DFT results

[B(OH)F₂-OSiH₃]⁻ + OH⁻ reaction (B–O bond cleavage, aqueous, cluster model of borosilicate glass), dissociative reaction path, 1 M etchant, 3 added explicit waters
functional: PBE0-D3(BJ)/SMD//B3LYP-D4
remark: this method missed its lab check; continuum solvation is poor at so high a charge
Gibbs energy change ΔG for forming the prereaction complex from the separated reactants at 25 °C: 30.8 kJ mol⁻¹
Gibbs energy of the first transition state relative to the separated reactants (B-O breaks, 25 °C): 89.9 kJ/mol
ΔG(intermediate) vs. separated reactants (bond broken, site left vacant, 25 °C): 66.9 kJ mol⁻¹
free energy of the B–O bond-forming/H-transfer transition state TS2 at 25 °C relative to the reactants at infinite separation: 90.5 kJ mol⁻¹
product-complex free energy at 25 °C, referenced to the free reactants: 9.5 kJ mol⁻¹

NH₄⁺-assisted In–O cleavage by aqueous HF₂⁻ in the In(OH)₂(H₂O)-OIn(OH)₂(H₂O) model of In₂O₃, with 3 extra waters treated explicitly, 1 mol L⁻¹ preassembled etchant, metal first coordinates the incoming group
functional: ωB97M-V/SMD//B3LYP-D4
remark: this method missed its lab check; includes the metal's uptake of water; the metal may hold too few waters; forms with a further bridge, which can be much lower, were left out
Gibbs energy change ΔG for forming the prereaction complex from the separated reactants at 25 °C: -58.7 kJ mol⁻¹
G_rel of the 1st TS (forming In–F bond, 25 °C, zero at separated reactants): -53.2 kJ mol⁻¹
relative Gibbs energy ΔG of the intermediate (bond uncleaved, incoming non-water group bound to the metal, 25 °C, separated reactants as zero): -78.1 kJ mol⁻¹
product-complex free energy at 25 °C, referenced to the free reactants: -30.4 kJ mol⁻¹

hydrolytic Si–N scission by liquid H2O in a Si(NH₂)₂(OH)-N(SiH₃)₂ cluster representing silicon nitride, microsolvated by 3 additional waters, in pure water, associative channel
functional: PBE0-D3(BJ)/SMD//B3LYP-D4
remark: this method missed its lab check
Gibbs energy change ΔG for forming the prereaction complex from the separated reactants at 25 °C: 4.2 kJ mol⁻¹
Gibbs free energy of the first transition state (Si-O bond formation and 2 H transfers) relative to the separated reactants at 25 °C: 54.3 kJ mol⁻¹
G_rel of the intermediate (adduct, 25 °C, separated reactants as reference): 4.0 kJ mol⁻¹
Gibbs free energy of TS2 (Si–N bond cleavage with 2 H transfers) relative to the separated reactants at 25 °C: 52.9 kJ mol⁻¹
product-complex free energy at 25 °C, referenced to the free reactants: -40.3 kJ mol⁻¹

Si(OH)-Si + OH⁻ reaction in water (Si–Si cleavage below the dimer, H-capped Si9 cluster of Si(100)), 1 M etchant, 3 more waters treated explicitly, associative channel
functional: ωB97M-V/SMD//B3LYP-D4
remark: this method missed its lab check
Gibbs energy change ΔG for forming the prereaction complex from the separated reactants at 25 °C: -17.7 kJ mol⁻¹
Gibbs free energy of the first transition state (Si-O bond formation and H transfer) relative to the separated reactants at 25 °C: 34.0 kJ mol⁻¹
Gibbs free energy of the first intermediate (adduct) relative to the separated reactants at 25 °C: 3.7 kJ mol⁻¹
Gibbs free energy of TS2 (Si–Si bond cleavage) relative to the separated reactants at 25 °C: 6.2 kJ mol⁻¹
ΔG(separated reactants → Int2) at 25 °C, with the bond cleaved and a new substituent on the central atom: -16.2 kJ mol⁻¹
Gibbs free energy change at 25 °C from the isolated reactants to the third transition state (transfer of hydrogen): -3.2 kJ mol⁻¹